compound, case, method, remark, Arrhenius activation energy for desorption of the gaseous product at 250 °C [eV], decadic logarithm of the rate constant for release of the gaseous product from the surface in s⁻¹ at 250 °C
amorphous SiO2 with 4.1 OH per nm², "reaction [C4H7O2]* + HfCl4 → Cl* + [C4H7O2]HfCl3 at a full inhibitor layer of butanoic acid (bound by nPrCOOH + OH* → C4H7O2* + H2O; 3.4 per nm²), 1.45 nm² cell, gas at 10 Pa", transition-state theory on ωB97M-V//r²SCAN+rVV10, not checked against measurements; one patch of a glass that a learned potential made; the separated products may be too high; the slab has a lower form; with estimated vibrations, 1.84, 2.3